{"formula": "hydrogenated amorphous silicon carbon nitride (SiCN:H) with 39 at.% H (model composition Si36N22C28H54)", "case": "one HF molecule, in one cell's bottleneck (nearest atom of the empty glass 2.02 Å from its center), at the TS, where the tightest contact is H···H at 1.86 Å", "xc": "r2SCAN+rVV10", "remark": "the glass is a bond-switching model; for the intact gas, which may also react with the glass; a lower path may be missing", "net Bader charge on the molecule [e]": -0.04, "bond length r of the molecule [Å]": 0.942, "largest shift in position of a host atom [Å]": 0.27, "glass strain energy [eV]": 0.06}
{"formula": "hydrogenated amorphous silicon nitride (SiN:H) with 20% H (modelled as Si44N62H26)", "case": "one HF molecule, at one cell's lowest site, centred 2.12 Å from the nearest atom of the undisturbed glass, closest contact H to N 1.61 Å, at rest", "xc": "r2SCAN+rVV10", "remark": "the glass is a bond-switching model; for the intact gas, which may also react with the glass", "net Bader charge on the molecule [e]": -0.09, "bond length r of the molecule [Å]": 0.992, "largest shift in position of a host atom [Å]": 0.31, "glass strain energy [eV]": 0.12}
{"formula": "amorphous SiO2 network averaging 1/6 OH group per Si atom (model stoichiometry Si36O75H6)", "case": "one triplet O2 molecule, at one cell's bottleneck, in a ring of 7 Si and 7 O atoms, centred 2.12 Å from the nearest atom of the undisturbed glass, closest contact O to H 2.20 Å, at the transition state", "xc": "r2SCAN+rVV10", "remark": "the glass is a bond-switching model; the search can miss sites where the gas takes an electron or reacts", "net Bader charge on the molecule [e]": -0.06, "spin population on the molecule normalised to that of the free molecule": 0.98, "bond length r of the molecule [Å]": 1.230, "largest shift in position of a host atom [Å]": 0.39, "glass strain energy [eV]": 0.35}
{"formula": "H-free amorphous silicon oxycarbide with 9 at.% C (Si42C10O64 model)", "case": "one Cl2 molecule, site of lowest insertion energy in one supercell, nearest atom of the unperturbed glass 3.26 Å from its center, tightest contact Cl–O 3.04 Å, thermal motion neglected", "xc": "r2SCAN+rVV10", "remark": "the glass is a bond-switching model; for the intact gas, which may also react with the glass", "net Bader charge on the molecule [e]": 0.00, "bond length r of the molecule [Å]": 1.986, "largest shift in position of a host atom [Å]": 0.05, "glass strain energy [eV]": 0.01}
{"formula": "porous organosilicate glass (SiCOH) with two methyl groups to three Si (modelled as Si27C18O45H54)", "case": "one triplet O2 molecule, at one cell's bottleneck, centred 2.79 Å from the nearest atom of the undisturbed glass, closest contact O to H 2.81 Å, at the transition state", "xc": "r2SCAN+rVV10", "remark": "the glass is a bond-switching model; the search can miss sites where the gas takes an electron or reacts; the top is approximate, as no saddle converged", "net Bader charge on the molecule [e]": -0.01, "spin population on the molecule normalised to that of the free molecule": 1, "bond length r of the molecule [Å]": 1.224, "largest shift in position of a host atom [Å]": 0.13, "glass strain energy [eV]": 0.00}
{"formula": "non-crystalline SiC hydrogenated to 42 at.% H (cell formula Si40C44H60)", "case": "one H2O molecule, static structure, most stable location in one simulation box, center-to-nearest-atom distance in undisturbed glass: 2.94 Å, shortest H···H contact: 2.05 Å", "xc": "r2SCAN+rVV10", "remark": "the glass is a bond-switching model", "net Bader charge on the molecule [e]": -0.02, "longest molecular bond length [Å]": 0.970, "largest shift in position of a host atom [Å]": 0.09, "glass strain energy [eV]": 0.01}
{"formula": "amorphous SiO2 of ordinary density, built by bond switching", "case": "one N2 molecule, at one cell's lowest site, centred 3.06 Å from the nearest atom of the undisturbed glass, closest contact N to O 2.94 Å, at rest", "xc": "r2SCAN+rVV10", "remark": "the glass is a bond-switching model", "net Bader charge on the molecule [e]": -0.02, "bond length r of the molecule [Å]": 1.112, "largest shift in position of a host atom [Å]": 0.08, "glass strain energy [eV]": 0.01}
{"formula": "amorphous HfSiO4", "case": "one triplet O2 molecule, at one cell's lowest site, centred 2.92 Å from the nearest atom of the undisturbed glass, closest contact O to O 2.89 Å, at rest", "xc": "r2SCAN+rVV10", "remark": "a learned potential made the glass; the search can miss sites where the gas takes an electron or reacts", "net Bader charge on the molecule [e]": -0.02, "spin population on the molecule normalised to that of the free molecule": 0.99, "bond length r of the molecule [Å]": 1.225, "largest shift in position of a host atom [Å]": 0.04, "glass strain energy [eV]": 0.01}
{"formula": "a-C:H (36 at.% H, C96H54)", "case": "one NO molecule, TS for passage through one cell's bottleneck, a ring of 21 C, centre 1.29 Å from the closest atom of the undisturbed matrix, closest approach of guest O to host H 2.07 Å", "xc": "r2SCAN+rVV10", "remark": "the glass is a bond-switching model; the search can miss sites where the gas takes an electron or reacts", "net Bader charge on the molecule [e]": -0.17, "spin population on the molecule normalised to that of the free molecule": 0.97, "bond length r of the molecule [Å]": 1.181, "largest shift in position of a host atom [Å]": 0.85, "glass strain energy [eV]": 0.53}
{"formula": "a-SiOCN containing 11 at.% H (Si40O40N18C10H14 cell)", "case": "one NO molecule, site of lowest insertion energy in one supercell, nearest atom of the unperturbed glass 3 Å from its center, tightest contact O–H 2.45 Å, thermal motion neglected", "xc": "r2SCAN+rVV10", "remark": "the glass is a bond-switching model; the search can miss sites where the gas takes an electron or reacts", "net Bader charge on the molecule [e]": -0.03, "spin population on the molecule normalised to that of the free molecule": 0.99, "bond length r of the molecule [Å]": 1.167, "largest shift in position of a host atom [Å]": 0.28, "glass strain energy [eV]": 0.01}
{"formula": "OSG (SiCOH) with one methyl group per Si atom (modeled as Si22C22O33H66)", "case": "one CO molecule, site of lowest insertion energy in one supercell, nearest atom of the unperturbed glass 1 Å from its center, tightest contact O–H 2.65 Å, thermal motion neglected", "xc": "r2SCAN+rVV10", "remark": "the glass is a bond-switching model", "net Bader charge on the molecule [e]": -0.01, "bond length r of the molecule [Å]": 1.137, "largest shift in position of a host atom [Å]": 3.31, "glass strain energy [eV]": 0.05}
{"formula": "hydrogenated amorphous silicon carbon nitride (SiCN:H) with 21 at.% H (model composition Si46N32C26H28)", "case": "one H2O molecule, static structure, most stable location in one simulation box, center-to-nearest-atom distance in undisturbed glass: 2.02 Å, shortest H···H contact: 1.67 Å", "xc": "r2SCAN+rVV10", "remark": "the glass is a bond-switching model; bonds of the glass change; for the intact gas, which may also react with the glass", "net Bader charge on the molecule [e]": -0.09, "longest molecular bond length [Å]": 1.029, "largest shift in position of a host atom [Å]": 0.56, "glass strain energy [eV]": 0.59, "strain energy still stored in the matrix after removal of the gas species [eV]": 0.05}